{"formula": "CCCO* on Ru(10-15)", "xc": "optB88-vdW//rev-vdW-DF2", "remark": "the same calculation in rev-vdW-DF2 missed its lab check", "E_f [CH4(g)/H2O(g)/H2(g) reference] [eV]": 3.57}
{"formula": "Pd/Si-terminated Fe2P-type Pd2Si(0001) with one adsorbed F atom per cell", "case": "cut with its top layer 1.75 Å above the next (Pd/Si) layer, termination variant 1, 145 Å² surface cell", "xc": "r²SCAN + Boltzmann transport", "remark": "this method missed its lab check on pure metals", "fraction of drift momentum lost in surface scattering, 1 - p (0 if specular)": 0.193, "surface-scattering contribution to the resistivity–thickness product per surface, thick-film limit [μΩ cm nm]": 9.64, "σ_d (diffuse scattering, per defect) [Å²]": 19.2, "excess ρ·t over the clean surface for a normalized defect density of 1 nm⁻² [μΩ cm nm]": 9.57}
{"formula": "solid Sn(C7H5O2)2 (C7H5O2 has SMILES O=c1cccccc1[O-])", "case": "molecular crystal, space group P-1, 2 formula units per primitive cell", "xc": "rev-vdW-DF2", "remark": "this method missed its lab check on differences between like compounds; this functional's sublimation energies depend on the pseudopotentials", "sublimation energy at 0 K without ZPE [kJ/mol]": 136.7, "approximate solid-to-gas enthalpy change at 298 K (static energy change − 2RT) [kJ/mol]": 131.7, "negative of the intermolecular lattice energy [kJ/mol]": 139.7, "conformational energy change from the in-crystal to the relaxed gas-phase geometry [kJ/mol]": -3.1}
{"formula": "a-Ta2O5 with an OH site density of 4.7 sites/nm²", "case": "reaction O-H* + HfCp2Cl2 → O-Hf(C5H5)Cl2* + CpH (HfCp2Cl2 = dichlorobis(cyclopentadienyl)hafnium), 1.27 nm² cell, gas at 10 Pa", "xc": "transition-state theory on r²SCAN+rVV10", "remark": "this method missed its lab check on sticking probabilities; one patch of a glass that a learned potential made; the slab has a lower form; with estimated vibrations", "log10 of the site-normalised net rate (s⁻¹) at 150 °C, parallel reactions not considered": -0.5, "log10 of the site-normalised net rate (s⁻¹) at 250 °C, parallel reactions not considered": 0.8, "log10 of the site-normalised net rate (s⁻¹) at 350 °C, parallel reactions not considered": 0.3, "log10 of the site-normalised net rate (s⁻¹) at 450 °C, parallel reactions not considered": -0.1}
{"formula": "gaseous tris(acetylacetonato)indium (In(acac)3)", "case": "In atom (bonded to 6 O), isolated molecule", "xc": "PBEsol ΔSCF on r²SCAN+rVV10 geometries", "remark": "its lab check passed, but lacked some of these elements; its calibration, in a metal, may not carry over", "vacuum-referenced In 3d5/2 core-level binding energy calibrated against one experimental peak [eV]": 449.72}
{"formula": "Zr5Sn3", "sg": "P63/mcm", "case": "r2SCAN structure", "xc": "PBEsol + Boltzmann transport with a constant mean free path", "remark": "not checked against measurements", "three-axis average of the transverse orbital MR at a field-mean free path product of 100 T nm [%]": 2.1, "three-axis average of the transverse orbital MR at a field-mean free path product of 1000 T nm [%]": 46, "orbital magnetoresistance with field parallel to current (average of three axes, B times mean free path = 100 T nm) [%]": 0.90, "orbital magnetoresistance with field parallel to current (average of three axes, B times mean free path = 1000 T nm) [%]": 16}
{"formula": "amorphous InGaZnO4", "case": "Zn atom (bonded to 4 O at 1.88 to 2.23 Å), defect-free, quenched sample 4", "xc": "LAK on r²SCAN geometries", "remark": "such values missed their lab check; a learned potential made the glass", "C_Q(⁶⁷Zn) [MHz]": 24.5}
{"formula": "bare W(110)", "case": "reaction MoCp2H2 → C10H11Mo* + H* (by C-H scission; MoCp2H2 = bis(cyclopentadienyl)dihydridomolybdenum) at a full inhibitor layer of bis(dimethylamino)dimethylsilane (bound by SiMe2(NMe2)2 → SiC4H12N* + C2H6N*; 1.3 per nm²), 1.48 nm² cell", "xc": "r²SCAN+rVV10", "remark": "not checked against measurements; other bonds change too; the inhibitors move aside, over an unknown barrier", "reaction energy from the separated reactants to the adsorbed products [eV]": -0.75}
{"formula": "bare monoclinic HfO2(001)", "case": "intact adsorbed MeOH, coverage 0.95 per nm²", "xc": "r²SCAN on r²SCAN+rVV10 geometries", "remark": "the surface is metastable, as it has a lower form; at best metastable, as a reacted form is lower", "vacuum-level shift upon adsorption (vs. the adsorbate-free surface) [eV]": -0.74}
{"formula": "CH3-terminated α-cristobalite SiO2(101) (4.9 Si-CH3/nm²)", "case": "surface Si atom (bonded to 3 O, and to O of the adsorbate; 2.1 Å below the adsorbate-free surface's top heavy atom) beside reacted acetylacetone (enol) (turned into C6H11O2 (with CH3 from the slab, on Si)), coverage 0.61 per nm²", "xc": "HSE06 ΔSCF on r²SCAN+rVV10 geometries", "remark": "its lab check passed, but had no case like this; other products may be lower", "Si 2p3/2 BE (vs. E_vac of the adsorbate-free surface, one-point calibration to experiment) [eV]": 107.58, "ΔBE(Si 2p3/2) vs. the substrate peak [eV]": 0.12}
{"formula": "amorphous In-Ga-Zn oxide (In:Ga:Zn = 1:3:2)", "case": "Ga atom (neighbours O at 1.85, 1.85, 1.87 and 2.00 Å; nearest metal Ga at 2.91 Å), defect-free, quenched sample 2", "xc": "r2SCAN", "remark": "not checked against measurements; a learned potential made the glass", "initial-state contribution to the Ga 1s binding energy shift from the average over Ga atoms in the defect-free film [eV]": -0.12}
{"formula": "gas-phase oxidative addition Mo(CH2CHCH2)Cp(CO) + CH3CH2I → Mo(CH2CHCH2)(C2H5)CpI(CO)", "xc": "transition-state theory with Eckart tunneling on r²SCAN-D4//ωB97X-D3(BJ)", "remark": "the same calculation in ωB97M-V missed its lab check on rates; may be far slower at low pressure; backside and radical paths weren't searched", "base-10 logarithm of the limiting high-pressure rate constant k_∞ in cm³ molecule⁻¹ s⁻¹ at 100 °C": -22.0, "base-10 logarithm of the limiting high-pressure rate constant k_∞ in cm³ molecule⁻¹ s⁻¹ at 200 °C": -20.7, "base-10 logarithm of the limiting high-pressure rate constant k_∞ in cm³ molecule⁻¹ s⁻¹ at 300 °C": -19.8, "base-10 logarithm of the limiting high-pressure rate constant k_∞ in cm³ molecule⁻¹ s⁻¹ at 400 °C": -19.2}
{"formula": "gaseous W(NtBu)", "case": "name: (tert-butylimido)tungsten", "xc": "ωB97M-V//ωB97X-D3(BJ)", "W 6s component of the MO emptied upon vertical ionization [%]": 84, "W 5d component of the MO emptied upon vertical ionization [%]": 11, "contribution from outside the free atoms' occupied shells to the orbital emptied by vertical ionisation [%]": 4, "rms radius of the orbital vacated by ionization without geometry relaxation [Å]": 1.9}
{"formula": "gaseous Ph", "case": "name: phenyl radical", "xc": "binary-encounter-Bethe (BEB) theory on Hartree-Fock orbitals with an ωB97M-V threshold", "remark": "not checked against measurements", "total electron ionization cross section at 70 eV [Å²]": 12.2, "total electron ionization cross section at 100 eV [Å²]": 11.9, "total electron ionization cross section at 200 eV [Å²]": 9.44, "total electron ionization cross section at 500 eV [Å²]": 5.54, "total electron ionization cross section at 1000 eV [Å²]": 3.36}
{"formula": "•Ga≡N3 defect near the Si3N4/GaN(1-100) interface", "case": "0.7 Å into the GaN from interface 1, total charge 0, reaction: Ga• + H2 → Ga-H + H", "xc": "HSE06", "remark": "one path at one site in one model; the end was held apart, and is no minimum; not checked against measurements", "energy change from the isolated neutral dangling bond and gaseous H2 to the final state [eV]": 1.74}
{"formula": "hexagonal AlN (layered, basal planes fixed flat) with 6.25% Zn cation-site occupancy and a compensating N-site vacancy fraction of 2.08%", "case": "stress-free, one quasi-random Al45Zn3N47 cell", "xc": "r²SCAN+rVV10", "remark": "not checked against measurements", "energy referenced to the wurtzite polymorph [meV per formula unit]": 186.6}
{"formula": "BPSG (Si28B6P4O75 model, Si:B:P = 14:3:2)", "case": "reaction B-O + H2 → B-H + H-O of one molecule with one B-O bond, at one 1.36 Å bond picked for a low product, with the attacked B bonded to 3 O, and the leaving O to 1 B and 1 Si at an angle of 149° to the bond", "xc": "PBE0-D3(BJ) on r²SCAN+rVV10 geometries", "remark": "not checked against measurements; the glass is a bond-switching model", "energy of the unreacted molecule adjacent to the bond vs. the isolated molecule and guest-free glass [eV]": -0.11}
{"formula": "otherwise H-saturated 4H-SiC(11-20)", "case": "reaction SiH3* → SiH2* + H* (decomposition of an adsorbed fragment; the group's H moves to a surface C atom that is bonded to its site) at two bonded surface atoms (Si-SiH3 and bare C), 1.07 nm² cell", "xc": "ωB97M-V//r²SCAN+rVV10", "remark": "not checked against measurements", "reaction energy [eV]": -0.63}
{"formula": "a-Al2O3 with an OH site density of 7.2 sites/nm²", "case": "reaction Mo(CO)6 → Mo(CO)5* + CO at a full inhibitor layer of trichloro(propyl)silane (bound by Si(nPr)Cl3 + H* → SiC3H7Cl2* + HCl; 2.7 per nm²), 1.11 nm² cell", "xc": "rev-vdW-DF2//r²SCAN+rVV10", "remark": "not checked against measurements; one patch of a glass that a learned potential made; the slab has a lower form", "reaction energy from the separated reactants to the adsorbed products [eV]": 2.60, "reaction energy including product desorption, relative to the separated reactants [eV]": 2.75}
{"formula": "ordered Hf0.5Zr0.5O2", "sg": "Pc", "case": "carbon-hydrogen pair (C(O)–H(i)), polar orthorhombic phase, Hf and Zr in alternate (001) planes, charge -3, at a 4-fold site of O, C1 symmetry, atom: the defect's C, with 2 Zr and 2 Hf as neighbours", "xc": "r2SCAN", "remark": "the structure may be metastable in r2SCAN", "largest wavenumber from the one-atom partial Hessian (rest of the lattice frozen) [cm-1]": 781, "Einstein wavenumber along the intermediate principal axis (all other atoms fixed) [cm-1]": 706, "lowest principal Einstein frequency of the atom with the rest of the lattice held fixed [cm-1]": 651}
{"formula": "SiH2Cl2 adsorbed on Ge(100)-(2×1), with one OH and one H on each dimer, and every OH on the same side of the row", "case": "coverage 0.78 per nm², intact", "xc": "r²SCAN+rVV10", "remark": "at best metastable, as a reacted form is lower in r2SCAN+rVV10", "adsorbate charge state from Bader charge analysis (net charge, electron gain negative) [e]": 0.00, "adsorption-induced vacuum level shift [eV]": 0.59}
{"formula": "Ag", "sg": "Fm-3m", "case": "Pd on Ag's site at the intrinsic stacking fault on (111)", "xc": "RPBE on rescaled r²SCAN geometries (VASP)", "remark": "not checked against measurements", "segregation energy at the site closest to the fault plane (negative = bound) [eV]": 0.016, "ΔE_seg (most favorable site near the fault, negative = segregation favored) [eV]": 0.000}
{"formula": "coincidence interface of W(110) with N-terminated TiN(111)", "case": "matched at 14:13 surface cells, rotated by 0.8°, TiN strained by 0.8% and -2.2%", "xc": "r2SCAN", "remark": "an idealized interface", "lowest formation energy of an interfacial W vacancy (against bulk W) [eV]": 0.93, "lowest formation energy of an interfacial W interstitial (against bulk W) [eV]": 2.73}
{"formula": "HfSiO4 (amorphous)", "case": "one H2O molecule", "xc": "transition-state theory on PBE0-D3(BJ) on r²SCAN+rVV10 geometries", "remark": "not checked against measurements; a learned potential made the glass; may hold only below about 10^-9 Pa; for the intact gas, which may also react with the glass; uncertain by an order of magnitude or more; a real film may be far more permeable; in some cells a lower path may be missing, or the barrier is only a lower bound for its path, or the gas only turns or shifts at the saddle, or one of the path's saddles is unconfirmed, so the barrier may be too low", "base-10 logarithm of the dilute-gas permeability P in mol/(m s Pa) at 25 °C, median across 5 cells": -23.6}
{"formula": "gaseous NiBr", "case": "name: nickel monobromide", "xc": "r²SCAN-D4//ωB97X-D3(BJ)", "remark": "not checked against measurements; the double hybrid and the other functionals disagree", "vertical first electron affinity [eV]": 1.61}
{"formula": "Si(001)-supported HfO2/SiO2 containing La dopants", "case": "Si dangling bond (backed by two Si and one O) (charge +1; 0.9 Å into the Si from the Si/SiO2 interface at the channel's upper face; nearest its centre are Si at 0.0 Å, O at 1.6 Å and Si at 2.3 Å) in a stack", "xc": "PBEsol on HSE06 geometries", "remark": "atoms' shifts narrowly missed their lab check; one small model of the interface", "O 1s ΔBE due to the defect (initial state, single atom, r = 4.1 Å from the defect centre) [eV]": 0.26}
{"formula": "the reaction Ru(CH3CH(CH2)CH3)Cl3* → RuCl3* + CH3CH(CH2)CH3* on Al-terminated RuAl(100)", "xc": "optB88-vdW//rev-vdW-DF2", "remark": "this method puts whole depositions too far uphill; a bond is so stretched that an adsorbate may be little more than its pieces", "ΔE_rxn (species adsorbed separately) [eV]": 0.23}
{"formula": "the Σ3 (110)/(114)[1-10] asymmetric tilt grain boundary in fcc Cu", "xc": "PBEsol + Landauer transport", "remark": "the same calculation in r2SCAN missed its lab check", "area-normalized resistance [fΩ m²]": 0.0963, "mean probability of electron backscattering into the (110) grain for incidence from that grain [%]": 11.5, "mean probability of electron backscattering into the (114) grain for incidence from that grain [%]": 8.51, "Landauer conductance per unit area [×10¹⁵ S/m²]": 1.039}
{"formula": "a-TiO2 with an OH site density of 4.1 sites/nm²", "case": "tetrakis(dimethylamido)hafnium adsorbed on a full inhibitor layer of aniline (bound by aniline + OH* → C6H6N* + H2O; 2.7 per nm²), less one molecule per cell,, 1.46 nm² cell", "xc": "transition-state theory on HSE06-D3(BJ)//r²SCAN+rVV10", "remark": "not checked against measurements; one patch of a glass that a learned potential made; with estimated vibrations", "Arrhenius E_des for intact molecular desorption at 250 °C [eV]": 2.22, "common logarithm of k_des in s⁻¹ for the molecularly adsorbed species leaving intact at 150 °C": -3.5, "common logarithm of k_des in s⁻¹ for the molecularly adsorbed species leaving intact at 250 °C": 1.6, "common logarithm of k_des in s⁻¹ for the molecularly adsorbed species leaving intact at 350 °C": 5.0}
{"formula": "IrO2", "sg": "P42/mnm", "case": "vacancy-assisted tungsten migration, on Ir's site, paired with a vacancy of Ir", "xc": "optB86b-vdW on r²SCAN geometries", "remark": "not checked against measurements; a lower path may be missing; activation energies built on it missed their lab check", "energy barrier for migration parallel to [001] [eV]": 5.40, "maximum saddle-point energy of the dopant-moving jumps, with the lowest dopant–vacancy pair as zero [eV]": 4.06}
{"formula": "bulk MgCl2", "sg": "R-3m", "case": "etch reaction MgCl2(s) + TMEDA(g) → MgCl2(TMEDA)(g) (TMEDA = tetramethylethylenediamine)", "xc": "RPBE//r²SCAN+rVV10", "remark": "only r2SCAN+rVV10 has a lab check's verdict", "net reaction energy per atom removed [eV]": -0.14}
{"formula": "Ge in place of one Mo atom 4.6 Å below the Si-terminated hexagonal MoSi2(10-11) surface", "xc": "r²SCAN+rVV10 on rescaled rev-vdW-DF2 geometries", "remark": "the same calculation in rev-vdW-DF2 missed its lab check on pure metals", "formation energy of substitutional Ge on the Mo site (referenced to the elemental solids) [eV]": 5.05}